| crystal | system | theory | remark | mean ICOHP per Cl–La bond for added Cl coordinated to 3 La and lying more than 0.6 Å below at least one of them [eV] | average Cl-La bond order (ICOBI) for added Cl bonded to 3 La (at least one of them more than 0.6 Å above the Cl) |
|---|---|---|---|---|---|
| a rearranged form of hydroxylated hexagonal La2O3(0001), with OH, after replacing 10.0 OH per nm² by Cl | 1.20 nm² cell | r²SCAN+rVV10 | a rebuilt layer, which a real surface needn't reach; from a provisional projection | -1.96 | 0.29 |